Q: What does PBE0 give for chalcopyrite LiGaTe2?
A: The total magnetic moment per atom is 0.0 μ_B/atom.

Q: What does r2SCAN+U give for NiSnF6 (space group R-3)?
A: The total magnetic moment per atom is 0.0 μ_B/atom.

Q: What does r2SCAN+rVV10 give for K4MgI6 (space group Im-3m)?
A: The total magnetic moment per atom is 0.0 μ_B/atom.

Task: estimate the rev-vdW-DF2 result for LiBBr4 (space group Cmcm).
Answer: total magnetic moment per atom 0.0 μ_B/atom

Task: estimate the r2SCAN+rVV10 result for TlI (space group Fm-3m).
Answer: total magnetic moment per atom 0.0 μ_B/atom

Q: What does r2SCAN+rVV10 give for orthorhombic ZnCl2?
A: The total magnetic moment per atom is 0.0 μ_B/atom.

Task: estimate the r2SCAN result for K2PbO2 (space group P-1).
Answer: total magnetic moment per atom 0.0 μ_B/atom

Q: What does r2SCAN give for K2TeSe2 (space group Cmc21)?
A: The total magnetic moment per atom is 0.0 μ_B/atom.